Formula	Space group	Theory	Energy of mixing from K2NaLiTe2 and Rb2NaLiTe2 in the P-4m2 structure [meV/atom]
RbK3Na2Li2Te4	Fmm2	HSE06	2.013